DFT results

Sb2S3 in Cmc21; r²SCAN+rVV10; density: 4.45 g/cm3; energy of cohesion: 3.27 eV per atom [experimental value: Sb2S3 (Pnma): cohesive energy = 3.12 eV per atom (heats of formation); Sb2S3 (stibnite, Pnma): density = 4.63 g/cm³ (calculated from X-ray cell)]
BaSr2O3 in P-3m1; r2SCAN; bulk modulus: 86 GPa
MoCrAl2Ge2 in C2; r2SCAN; bulk modulus: 139 GPa
Mn17Co10SnSi8 in I4/mmm; r2SCAN; bulk modulus: 152 GPa
Re3FeB4 in P-6m2; r2SCAN; mean atomic volume: 10.3 Å3/atom
IrSbTe4 in Pca21; r²SCAN+rVV10; mean atomic volume: 27.3 Å3/atom
TiAuP in Pm, no spin; r²SCAN+rVV10; formation energy: -0.80 eV per atom
Hf2Co3As in P63/mmc; r2SCAN; bulk modulus: 205 GPa
PtSnSe3 in Pnma, (001) surface; r²SCAN+rVV10; surface energy: 0.27 J/m²
YIn2N3 in P3m1; r2SCAN; mean atomic volume: 15.2 Å3/atom
Rb3Na2SiP3 in P21/c; LAK; density: 2.85 g/cm3; energy above the convex hull of competing phases: 15 meV atom⁻¹
Nd2Tb4O9 in P2/m; r2SCAN; formation energy: -3.75 eV per atom